Computed values

DFT-LDA predicts that polar orthorhombic (Pca21) Hf0.5Zr0.5O2 with uncompensated vacancies on 1.56% of the O sites ((001) film at +2% biaxial strain, one quasi-random Hf16Zr16O63 cell, single domain, axis 1 the long one and 3 along the polarization as counted from fluorite) (remark: not checked against measurements) has a C$_{44}$ of 87 GPa, a C$_{55}$ of 86 GPa and a C$_{66}$ of 119 GPa.
DFT (PBEsol) gives polar orthorhombic (Pca21) Hf0.5Zr0.5O2 with Mg on 3.12% of the cation sites and compensating vacancies on 1.56% of the O sites ((001) film at +2% biaxial strain, one quasi-random Zr16Hf15MgO63 cell, single domain, axis 1 the long one and 3 along the polarization as counted from fluorite) (remark: not checked against measurements) a C$_{44}$ of 76 GPa, a C$_{55}$ of 62 GPa and a C$_{66}$ of 95 GPa.
DFT (PBEsol) predicts that Ca-doped polar orthorhombic HfO$_2$ (Pca2₁) with Ca on 3.12% of cation sites and charge-compensating vacancies on 1.56% of O sites ((111) thin film under +1% epitaxial strain, equal biaxial, one Hf$_{31}$CaO$_{63}$ SQS supercell, single-domain, Cartesian 1 along the longest lattice vector of the polar cell, 3 along +P with fluorite as the zero of polarization) (remark: not checked against measurements) has a C$_{44}$ of 83 GPa, a C$_{55}$ of 77 GPa and a C$_{66}$ of 113 GPa.
DFT (r2SCAN) gives charge-compensated Al/Ti co-doped polar orthorhombic HfO$_2$ (Pca2_1) with Al on 6.25% and Ti on 3.12% of cation sites and vacancies on 1.56% of O sites (zero stress, single Hf$_{29}$Al$_2$TiO$_{63}$ SQS, single domain, axis 1 ∥ long axis, axis 3 ∥ P (fluorite reference)) (remark: not checked against measurements) a C$_{44}$ of 73 GPa, a C$_{55}$ of 45 GPa and a C$_{66}$ of 98 GPa.
r2SCAN+rVV10 gives Mn-doped polar orthorhombic HfO$_2$ (Pca2₁) with Mn on 6.25% of cation sites and charge-compensating vacancies on 3.12% of O sites (zero stress, single Hf$_{30}$Mn$_2$O$_{62}$ SQS, single domain, axis 1 ∥ long axis, axis 3 ∥ P (fluorite reference)) (remark: not checked against measurements) a C$_{44}$ of 85 GPa, a C$_{55}$ of 83 GPa and a C$_{66}$ of 118 GPa.
DFT (PBEsol) predicts that the polar o-phase of HfO$_2$ (Pca2₁) ((111) film with ε$_{xx}$ = ε$_{yy}$ = +3% in the film plane, monodomain, index 1 for the long axis, index 3 for the polarization direction relative to fluorite) (remark: not checked against measurements) has a C$_{44}$ of 79 GPa, a C$_{55}$ of 50 GPa and a C$_{66}$ of 100 GPa.
DFT (r2SCAN) predicts that Hf$_{0.5}$Zr$_{0.5}$O$_2$:Ce (Pca2₁, Ce on 6.25% of cation sites) ((111) thin film under -3% epitaxial strain, equal biaxial, one Hf$_{15}$Zr$_{15}$Ce$_2$O$_{64}$ SQS supercell, single-domain, Cartesian 1 along the longest lattice vector of the polar cell, 3 along +P with fluorite as the zero of polarization) (remark: not checked against measurements) has a C$_{44}$ of 87 GPa, a C$_{55}$ of 90 GPa and a C$_{66}$ of 129 GPa.
DFT (PBEsol) predicts that Ga-doped polar orthorhombic Hf$_{0.5}$Zr$_{0.5}$O$_2$ (Pca2₁) with Ga on 6.25% of cation sites and charge-compensating vacancies on 1.56% of O sites ((111) thin film under +1% epitaxial strain, equal biaxial, one Hf$_{15}$Zr$_{15}$Ga$_2$O$_{63}$ SQS supercell, single-domain, Cartesian 1 along the longest lattice vector of the polar cell, 3 along +P with fluorite as the zero of polarization) (remark: not checked against measurements) has a C$_{44}$ of 71 GPa, a C$_{55}$ of 62 GPa and a C$_{66}$ of 99 GPa.
hybrid DFT (HSE06) predicts that polar orthorhombic (Pca21) ZrO2 with Ca on 3.12% of the cation sites and compensating vacancies on 1.56% of the O sites (stress-free, one quasi-random Zr31CaO63 cell, single domain, axis 1 the long one and 3 along the polarization as counted from fluorite) (remark: not checked against measurements) has a C$_{44}$ of 84 GPa, a C$_{55}$ of 74 GPa and a C$_{66}$ of 110 GPa.
hybrid DFT (HSE06) gives ZrO$_2$:(La,W) in the polar Pca2₁ phase, on 6.25% and 3.12% of cation sites respectively (zero stress, single Zr$_{29}$La$_2$WO$_{64}$ SQS, single domain, axis 1 ∥ long axis, axis 3 ∥ P (fluorite reference)) (remark: not checked against measurements) a C$_{44}$ of 80 GPa, a C$_{55}$ of 61 GPa and a C$_{66}$ of 95 GPa.
DFT-LDA predicts that La-doped polar orthorhombic HfO$_2$ (Pca2₁) with La on 6.25% of cation sites and charge-compensating vacancies on 1.56% of O sites ((001) thin film under +3% epitaxial strain, equal biaxial, one Hf$_{30}$La$_2$O$_{63}$ SQS supercell, single-domain, Cartesian 1 along the longest lattice vector of the polar cell, 3 along +P with fluorite as the zero of polarization) (remark: not checked against measurements) has a C$_{44}$ of 82 GPa, a C$_{55}$ of 54 GPa and a C$_{66}$ of 90 GPa.
hybrid DFT (HSE06) gives charge-compensated Al/Ge co-doped polar orthorhombic ZrO$_2$ (Pca2_1) with Al on 6.25% and Ge on 3.12% of cation sites and vacancies on 1.56% of O sites (zero stress, single Zr$_{29}$Al$_2$GeO$_{63}$ SQS, single domain, axis 1 ∥ long axis, axis 3 ∥ P (fluorite reference)) (remark: not checked against measurements; the polar phase is strongly distorted) a C$_{44}$ of 72 GPa, a C$_{55}$ of 36 GPa and a C$_{66}$ of 74 GPa.